First-principles data

| compound | symmetry | method | energy of formation [eV/atom] | lab value |
|---|---|---|---|---|
| rock-salt BiPr | - | r2SCAN+rVV10 | -1.22 | formation enthalpy -47.8 kcal/mol (NaCl type) |
| V2Ca3O8 | No. 15 | r²SCAN | -3.09 | V2Ca3O8 (R3c): formation enthalpy -3.0156 eV/atom (298 K) |
| InZn3AgS5 | No. 1 | r2SCAN+rVV10 | -0.79 | - |
| SnAuCsS3 | No. 124 | r2SCAN+rVV10 | -0.74 | - |